CHGNet 0.3.0+D3(BJ) (machine-learned potential) run on tetragonal C4H8I4Sn in No. 114 (remark: without LO-TO splitting) finished: top zone-centre optical mode = 3127 cm⁻¹
r2SCAN+D3(BJ) run on C4Cl4S3 in P-1 (remark: without LO-TO splitting) finished: top zone-centre optical mode = 1424 cm⁻¹
GFN1-xTB (tight binding) run on trigonal Sn3Ge12C in No. 156 (remark: without LO-TO splitting) finished: top zone-centre optical mode = 577 cm⁻¹
SevenNet-l3i5 (machine-learned potential) run on hexagonal Nb2VC in No. 194 (remark: without LO-TO splitting) finished: top zone-centre optical mode = 604 cm⁻¹
MACE-MPA-0 (machine-learned potential) run on orthorhombic Ca2Bi2S7 in No. 74 (remark: without LO-TO splitting) finished: top zone-centre optical mode = 342 cm⁻¹
vdW-DF2 run on rhombohedral CdGaAsSe in No. 160 (remark: without LO-TO splitting) finished: top zone-centre optical mode = 206 cm⁻¹
rVV10 run on C6H2F4 in P21/c, at 8 GPa (remark: without LO-TO splitting) finished: top zone-centre optical mode = 3252 cm⁻¹
MACE-MPA-0 (machine-learned potential) run on orthorhombic CoCu4In7 in No. 35 (remark: without LO-TO splitting) finished: top zone-centre optical mode = 183 cm⁻¹